Ru in P63/mmc, complex of an interstitial N atom and a substitutional S_Ru defect, 96-site cell, 3.66 Å separation, no common host neighbours, N with 6 Ru neighbours by RPBE on rescaled r2SCAN geometries (remark: not checked against measurements; the interaction reaches far, so further shells and periodic images may matter) → binding energy (positive for attraction) 0.265 eV
perovskite-phase BaTiO3 with 1 indium and 1 tantalum co-substituted for titanium in every 8 formula units, lowest-energy configuration found, relaxed at zero stress, space group Cm, pseudocubic axes a ≤ b ≤ c, single domain, clamped, 0 K by LDA (remark: the same calculation in r2SCAN+rVV10 missed its lab check; seems to include a switch that may be irreversible; the cell is polar, so this may be a frozen ferroelectric's response) → dielectric constant along b between fields of ±1 MV/cm 176, induced dipole moment per unit volume along b at 1 MV/cm (dielectrically stiffer sense) 5.28 μC/cm², energy stored per unit volume in a 1 MV/cm field along the stiffer of the ±b directions 2.47 J/cm³, induced polarization ΔP at E = 1 MV/cm in the more polarizable sense of b 25.78 μC/cm², dielectric energy density at 1 MV/cm applied in the more easily polarised sense of the b axis 2.95 J/cm³
amorphous SiO2 with 4.1 F per nm², ligand transfer F* + HBr → Br* + HF, which hands Br to a top Si atom (originally bonded to 3 O and 1 F), 1.45 nm² cell by transition-state theory on ωB97M-V//r2SCAN+rVV10 (remark: r2SCAN+rVV10 missed its lab check on barriers; one patch of a glass that a learned potential made; the surface is metastable, as it has a lower form) → log10 of the gas-surface reaction rate per open site in s⁻¹ at 1 Torr and 150 °C, gas phase as the initial state -18.0, log10 of the gas-surface reaction rate per open site in s⁻¹ at 1 Torr and 250 °C, gas phase as the initial state -14.1, log10 of the gas-surface reaction rate per open site in s⁻¹ at 1 Torr and 350 °C, gas phase as the initial state -11.4, log10(k/s⁻¹) from the adsorbed state at 150 °C -12.8, log10(k/s⁻¹) from the adsorbed state at 250 °C -8.2, log10(k/s⁻¹) from the adsorbed state at 350 °C -5.1
PtAl2 in Fm-3m, CaF2 prototype, tensile axis ∥ [210], all other σij = 0 by r²SCAN (remark: past the first instability in r2SCAN) → energy relative to the unstrained structure at 10% tensile strain 58.7 meV atom⁻¹, energy relative to the unstrained structure at 12.5% tensile strain 89.1 meV atom⁻¹, energy relative to the unstrained structure at 15% tensile strain 124.9 meV atom⁻¹, energy relative to the unstrained structure at 17.5% tensile strain 166.4 meV atom⁻¹, energy relative to the unstrained structure at 20% tensile strain 213.3 meV atom⁻¹, energy relative to the unstrained structure at 22.5% tensile strain 265.0 meV atom⁻¹
ordered Hf0.5Zr0.5O2 in Pc, nearest-neighbor La_Hf–V_O pair, polar orthorhombic phase, Hf and Zr in alternate (001) planes, charge 0, spin 1/2, on the O site with 2 Hf and 1 Zr at a mean 2.11 Å, about C1 symmetry, nucleus: O with 2 Hf at 2.08 to 2.33 Å and 2 Zr at 2.17 to 2.23 Å, 2.23 Å from the atom with the most spin by r2SCAN on HSE06 geometries (remark: the sign means little, as η is near 1) → e²qQ/h for ¹⁷O -1.01 MHz
silicon dangling bond with two O back-bonds and one Si back-bond near the SiO2/Si(001) interface (model no. 2), 0.9 Å into the amorphous SiO2 from interface 1, total charge 0, reaction: Si-F → bare Si + F in a nearby bond by HSE06 (remark: one path at one site in one model; the end is hardly a minimum; not checked against measurements) → reaction energy (negative = exothermic) 3.13 eV
ferroelectric orthorhombic HfO2, nearest-neighbor Y_Hf–Zr_Hf pair, charge 0, spin 1/2, about C1 symmetry, nucleus: Hf with 7 O at 2.02 to 2.22 Å, 2.2 Å from the atom with the most spin by PBEsol on HSE06 geometries (remark: the electron may be partly the host's own; the isotropic part lacks core polarization) → ¹⁷⁷Hf Fermi contact hyperfine interaction -16.3 MHz, dipolar ¹⁷⁷Hf hyperfine coupling constant T (A∥ = a_iso + 2T) -0.37 MHz
OsAl in Pm-3m, free-standing (110) slab, 0.21 nm thick,, conduction along [001] at 300 K, thickness of 1 atomic plane by PBEsol on rescaled r2SCAN geometries (remark: not checked against measurements; the relaxation wasn't fully converged) → ballistic Landauer conductance per unit width at μ − EF = -0.2 eV 4.95 G₀/nm, ballistic Landauer conductance per unit width at μ − EF = -0.1 eV 4.69 G₀/nm, ballistic Landauer conductance per unit width at μ − EF = +0.1 eV 4.81 G₀/nm, ballistic Landauer conductance per unit width at μ − EF = +0.2 eV 4.79 G₀/nm
amorphous oxide of In and Zn in the atomic ratio 2:1, O atom (neighbours In at 2.12 Å (which has 6 O), In at 2.12 Å (3 O), In at 2.13 Å (5 O), In at 2.42 Å (6 O); 2.65 Å from the defect) at an O vacancy holding two H (charge 0; as two H on metals; the missing O was bonded to 4 In; nearest metals In at 1.7 Å, In at 2.4 Å, In at 2.4 Å, In at 2.8 Å and Zn at 3.7 Å) by HSE06 ΔSCF on r2SCAN geometries (remark: not checked against measurements; a learned potential made the glass; includes a lasting rearrangement of the glass) → O 1s XPS binding energy shift vs. the mean over O atoms in the defect-free film 0.15 eV
TaN in P-6m2, Br hopping between interstitial positions, Br on the N site with that N atom displaced, slowest direction, in the (001) plane by r2SCAN+rVV10 + harmonic transition-state theory on rescaled r2SCAN geometries and vibrations (remark: not checked against measurements; the small cell strains the interstitial, raising its energy; the small cell strains the saddle, raising its energy; a lower path may have been missed; most of the impurity would be trapped at vacancies, so a measured diffusivity would be lower; reaching this path from the most stable site may cost more) → common logarithm of the diffusion constant in m² s⁻¹ at 100 °C -88.7, common logarithm of the diffusion constant in m² s⁻¹ at 400 °C -52.2, common logarithm of the diffusion constant in m² s⁻¹ at 800 °C -35.2, activation energy for diffusion from the Arrhenius slope at 400 °C 6.07 eV, log10 D0 (D0 in m²/s, T = 400 °C) -6.7
Al on In's site near the interface of amorphous HfO2 on amorphous In3GaZn2O8, 0.6 Å into the amorphous In3GaZn2O8 from interface 2, at a site bonded to 6 O by HISS (remark: one site in one model; shallow levels aren't counted) → lowest-formation-energy charge state across the whole amorphous In3GaZn2O8 band gap 0.00 e
gaseous RhCp(vtms)⁺, doublet, cation of: (cyclopentadienyl)(vinyltrimethylsilane)rhodium by ωB97X-D3(BJ) → min. Rh-C distance (centre to ligand) 2.120 Å, largest Rh–C separation between centre and ligand 2.235 Å, Cp-Rh-vtms angle 134 degrees
Ge(100)-(2×1), with one H on each dimer atom, etch step (*Ge)2(*GeH)Ge• + NF3(g) → (*Ge)2(*GeH)GeF + NF2(g) (the dangling bond taking F from NF3), 1.28 nm² cell by HSE06-D3(BJ)//r2SCAN+rVV10 (remark: its k-points omit Γ, so the gap may be too wide) → calculated band gap of the thin slab before the reaction step, including surface states 1.09 eV, highest occupied orbital energy of the initial slab on the absolute vacuum scale -5.11 eV, energy of the lowest unoccupied state of the initial slab, referenced to vacuum -4.02 eV, calculated E_gap (thin slab, incl. surface states, TS) 1.05 eV, calculated gap between the highest occupied and lowest unoccupied levels of the thin slab, surface states included, after the step and loss of any gaseous product 1.75 eV, vacuum-aligned highest occupied level of the product slab, free of gaseous products -5.42 eV
bare, unpassivated (10-10) GaN, C atom (bonded to O and Co) of intact adsorbed CoCp(CO)2, adsorbed at an areal density of 1.01/nm² by r2SCAN ΔSCF on r2SCAN+rVV10 geometries (remark: not checked against measurements) → initial-state part of the C 1s shift (relative to C bonded to O and Co in gaseous CoCp(CO)2) 1.01 eV
H_i in a-InGaSnZnO (In:Ga:Sn:Zn = 2:1:1:2), structure 4, 145 atoms per cell by r²SCAN (remark: a learned potential made the glass; the activation energy is too high, to judge by measurements on In-Ga-Zn oxides) → Em (long-range, from the deepest site), q = +1 1.29 eV
reaction Cu(P(CH3)3)(Cp)* → Cu(Cp)* + P(CH3)3* on Al-terminated θ-CuAl2(001) precovered with 2.7 CH3CH(CH2)CH3 per nm², lateral cell area: 1.83 nm² by RPBE//rev-vdW-DF2 (remark: the surface itself rearranges; the layer rearranges into a higher form than its reference, and a lower one may exist; the search may have missed a lower arrangement of the layer) → energy of the activated complex relative to the reactant in the gas phase 1.45 eV, change in transition-state energy from the clean surface, with both energies relative to the gas 1.51 eV
Si(111), with one H on each top Si atom, ordered monolayer of the alkene C8H7F9 (Si-H* + R-CH=CH2 → Si-CH2CH2R*, R = 1H,1H,2H,2H-perfluorohexyl) by optB88-vdW on rev-vdW-DF2 geometries (remark: not checked against measurements; a small difference, which magnifies errors) → reaction energy per additional molecule as coverage goes from 2.23 to 2.61 nm⁻² (negative if favourable) -2.1 eV, reaction energy per additional molecule as coverage goes from 2.61 to 3.13 nm⁻² (negative if favourable) -2.3 eV
Si2Cl6 on the CH2CHCH2-modified CoSi2(111) slab (silicon termination, initial CH2CHCH2 surface density 5.4 per nm²), lateral cell area: 1.12 nm² by RPBE//rev-vdW-DF2 (remark: the same calculation in rev-vdW-DF2 missed its lab check on clean surfaces; the surface itself rearranges) → surface binding energy of the adsorbate, Eb (negative if bound) 0.44 eV, shift in adsorption energy vs. the clean surface (positive if weaker) 0.06 eV
bare rutile SnO2(110), ordered monolayer of the thiol C11H22S (R-SH → RS* + H*, R = undec-10-enyl, H* on a surface anion), molecular coverage 4.66 nm⁻², 2 per periodic cell by rev-vdW-DF2 (remark: sensitive to the slab's thickness) → number of gauche defects in the chains 0 per cell, average number of molecule–surface bonds 1 per molecule, average length of the bonds between the molecule's sulfur and surface tin 2.55 Å
Ga_Hf point defect close to the interface of amorphous HfO2 on amorphous InGa3Zn2O8, 1.5 Å into the amorphous HfO2 from interface 2, at a site bonded to 6 O, Fermi level at the VBM of amorphous InGa3Zn2O8, against α-Ga and hcp Hf by HSE06 (remark: one site in one model; a hybrid's energy for a metal is a doubtful reference; not checked against measurements) → ΔEf, charge state +1 5.56 eV, ΔEf, charge state -1 8.23 eV
product-side complex in the gas-phase protolytic ligand exchange RhF6 + HCOOH → Rh(HCOO)F5 + HF, 2S + 1 = 4 by ωB97X-D3(BJ) → ΔS with respect to the free reactants at 298 K and 1 bar -122.8 J/(mol K), net charge of the first reactant fragment from Hirshfeld population analysis -0.39 e, net spin population (α − β) on the first reactant moiety 2.00
beta-Si3N4, Se_N, N 2c site on the threefold axis, -1 charge state by r²SCAN → Se displacement from the ideal lattice site 0.31 Å
near-interfacial H_i defect in the a-HfO2/single-layer WS2 heterostructure, 0.4 Å into monolayer WS2 from interface 1, bonded to 1 O in charge state +1 and to 1 Hf in charge state -1 by HSE06+D3(BJ) (remark: one site in one model; one charge is only metastable; its depth differs with its charge; this method missed its lab check) → trap level Et(+1/-1) measured from EV of the WS2 monolayer 2.30 eV, thermodynamic (+1/-1) charge-state transition level below the CB minimum of single-layer WS2 -0.23 eV, (+1/-1) charge transition level above the VBM of amorphous HfO2 3.56 eV, EC − Et (+1/-1, a-HfO2) 2.00 eV
heavily cadmium-doped InAlP2 (P-4m2) with 12.5% aluminum-site substitution (1.4×10²¹ cm⁻³), non-SOC calculation, ordered alloy host at its undoped r2SCAN lattice constants, periodic neutral impurity array by TASK on r2SCAN geometries (remark: not checked against measurements) → free-hole count per dopant 1